Calculated properties

non-crystalline In–Ga–Zn oxide with [In]:[Ga]:[Zn] = 4:1:1, O atom (of those within 4 Å) whose 1s level changes most at an O vacancy holding one H (charge -1; with two electrons trapped on metals) by HSE06 on r2SCAN geometries (remark: such values missed their lab check; a learned potential made the glass; most sites may ionize in a larger cell; some sites aren't minima in HSE06; some sites include a lasting rearrangement of the glass; most sites are probably less stable than at charge +1) => mean absolute nuclear quadrupole coupling constant C_Q of oxygen-17 across the 5 sites bonded to 3 indium and 1 gallium neighbours 2.71 MHz, magnitude of the ¹⁷O quadrupole coupling constant C_Q (e²qQ/h), mean of 3 sites bonded to 4 In 2.44 MHz
amorphous oxide of In and Zn in the atomic ratio 1:1, hydroxyl's O at an O vacancy holding two H (charge +2) by HSE06 on r2SCAN geometries (remark: such values missed their lab check; a learned potential made the glass; some sites aren't minima in HSE06; some sites include a lasting rearrangement of the glass) => mean magnitude of the ¹⁷O quadrupolar coupling constant C_Q over 7 sites 4.61 MHz, smallest absolute ¹⁷O NQCC (C_Q) of 7 oxygen sites 3.64 MHz, upper end of the range of ¹⁷O C_Q magnitudes across 7 sites 5.85 MHz, site-to-site variation in the absolute ¹⁷O quadrupole coupling constant C_Q (1σ, 7 sites) 0.83 MHz
amorphous oxide of In and Zn in the atomic ratio 2:1, O atom (of those within 4 Å) whose 1s level changes most at an O vacancy holding two H (charge 0) by r²SCAN (remark: such values missed their lab check; a learned potential made the glass; some sites aren't minima in HSE06; some sites include a lasting rearrangement of the glass) => mean magnitude of the ¹⁷O quadrupolar coupling constant C_Q over 8 sites 3.34 MHz, smallest absolute ¹⁷O NQCC (C_Q) of 8 oxygen sites 1.77 MHz, upper end of the range of ¹⁷O C_Q magnitudes across 8 sites 5.34 MHz, site-to-site variation in the absolute ¹⁷O quadrupole coupling constant C_Q (1σ, 8 sites) 1.33 MHz
amorphous In-Ga-Zn oxide (In:Ga:Zn = 1:1:2), O atom (of those within 4 Å) whose 1s level changes most at an O vacancy holding one H (charge +1) by r²SCAN (remark: such values missed their lab check; a learned potential made the glass; some sites include a lasting rearrangement of the glass) => mean absolute nuclear quadrupole coupling constant C_Q of oxygen-17 across the 3 sites bonded to 1 indium and 2 gallium neighbours 5.60 MHz, mean magnitude of the nuclear quadrupole coupling constant C_Q of ¹⁷O over the 5 sites bonded to 1 In, 1 Ga and 2 Zn 2.79 MHz
non-crystalline In–Ga–Zn oxide with [In]:[Ga]:[Zn] = 1:2:1, O atom (of those within 4 Å) whose 1s level changes most at an O vacancy (charge 0) by r²SCAN (remark: such values missed their lab check; a learned potential made the glass; some sites include a lasting rearrangement of the glass) => mean magnitude of the ¹⁷O quadrupolar coupling constant C_Q over 32 sites 4.92 MHz, smallest absolute ¹⁷O NQCC (C_Q) of 32 oxygen sites 1.77 MHz, upper end of the range of ¹⁷O C_Q magnitudes across 32 sites 7.43 MHz, site-to-site variation in the absolute ¹⁷O quadrupole coupling constant C_Q (1σ, 32 sites) 1.35 MHz, mean absolute nuclear quadrupole coupling constant C_Q of oxygen-17 across the 7 sites bonded to 2 gallium and 1 zinc neighbours 5.44 MHz, mean absolute nuclear quadrupole coupling constant C_Q of oxygen-17 across the 3 sites bonded to 2 indium and 1 gallium neighbours 5.04 MHz
non-crystalline In–Ga–Zn oxide with [In]:[Ga]:[Zn] = 2:3:1, O atom (of those within 4 Å) whose 1s level changes most at interstitial H (charge -1) by HSE06 on r2SCAN geometries (remark: such values missed their lab check; a learned potential made the glass; some sites aren't minima in HSE06; some sites include a lasting rearrangement of the glass; most sites probably have a lower form) => mean absolute nuclear quadrupole coupling constant C_Q of oxygen-17 across the 11 sites bonded to 1 indium and 2 gallium neighbours 5.24 MHz, mean magnitude of the nuclear quadrupole coupling constant C_Q of ¹⁷O over the 3 sites bonded to 1 In, 1 Ga and 1 Zn 5.44 MHz
non-crystalline In–Ga–Zn oxide with [In]:[Ga]:[Zn] = 1:3:2, O atom (of those within 4 Å) whose 1s level changes most at an O vacancy holding one H (charge -1; with two electrons trapped on metals) by LAK on r2SCAN geometries (remark: such values missed their lab check; a learned potential made the glass; some sites may ionize in a larger cell; some sites aren't minima in HSE06; some sites include a lasting rearrangement of the glass; most sites are probably less stable than at charge +1) => mean absolute nuclear quadrupole coupling constant C_Q of oxygen-17 across the 3 sites bonded to 1 indium and 2 gallium neighbours 4.47 MHz, mean magnitude of the nuclear quadrupole coupling constant C_Q of ¹⁷O over the 3 sites bonded to 1 In, 1 Ga and 1 Zn 4.19 MHz
non-crystalline In–Ga–Zn oxide with [In]:[Ga]:[Zn] = 3:2:1, O atom (of those within 4 Å) whose 1s level changes most at interstitial H (charge -1) by HSE06 on r2SCAN geometries (remark: such values missed their lab check; a learned potential made the glass; some sites aren't minima in HSE06; some sites include a lasting rearrangement of the glass; most sites probably have a lower form) => mean absolute nuclear quadrupole coupling constant C_Q of oxygen-17 across the 6 sites bonded to 3 indium and 1 zinc neighbours 2.31 MHz
InGaZnO4 in a low-density amorphous state at 5.53 g/cm³, O atom (of those within 4 Å) whose 1s level changes most at an O vacancy (charge 0) by HSE06 on r2SCAN geometries (remark: such values missed their lab check; a learned potential made the glass; some sites may ionize in a larger cell; some sites include a lasting rearrangement of the glass) => mean magnitude of the ¹⁷O quadrupolar coupling constant C_Q over 32 sites 4.59 MHz, smallest absolute ¹⁷O NQCC (C_Q) of 32 oxygen sites 2.16 MHz, upper end of the range of ¹⁷O C_Q magnitudes across 32 sites 6.45 MHz, site-to-site variation in the absolute ¹⁷O quadrupole coupling constant C_Q (1σ, 32 sites) 1.00 MHz, mean absolute nuclear quadrupole coupling constant C_Q of oxygen-17 across the 5 sites bonded to 2 indium and 1 gallium neighbours 5.06 MHz
non-crystalline In–Ga–Zn oxide with [In]:[Ga]:[Zn] = 2:1:3, hydroxyl's O at interstitial H (charge -1; with two electrons trapped on metals) by r²SCAN (remark: such values missed their lab check; a learned potential made the glass; most sites may ionize in a larger cell; some sites aren't minima in HSE06; most sites include a lasting rearrangement of the glass; most sites are probably less stable than at charge +1) => mean magnitude of the ¹⁷O quadrupolar coupling constant C_Q over 29 sites 4.96 MHz, smallest absolute ¹⁷O NQCC (C_Q) of 29 oxygen sites 1.35 MHz, upper end of the range of ¹⁷O C_Q magnitudes across 29 sites 7.54 MHz, site-to-site variation in the absolute ¹⁷O quadrupole coupling constant C_Q (1σ, 29 sites) 1.46 MHz, mean absolute nuclear quadrupole coupling constant C_Q of oxygen-17 across the 5 sites bonded to 2 indium and 1 zinc neighbours 4.19 MHz, mean absolute nuclear quadrupole coupling constant C_Q of oxygen-17 across the 6 sites bonded to 1 indium and 2 zinc neighbours 5.57 MHz
amorphous Ga2O3, O atom (of those within 4 Å) whose 1s level changes most at an O vacancy holding one H (charge +1) by r²SCAN (remark: such values missed their lab check; a learned potential made the glass; some sites include a lasting rearrangement of the glass) => mean magnitude of the ¹⁷O quadrupolar coupling constant C_Q over 24 sites 5.66 MHz, smallest absolute ¹⁷O NQCC (C_Q) of 24 oxygen sites 2.50 MHz, upper end of the range of ¹⁷O C_Q magnitudes across 24 sites 7.37 MHz, site-to-site variation in the absolute ¹⁷O quadrupole coupling constant C_Q (1σ, 24 sites) 1.06 MHz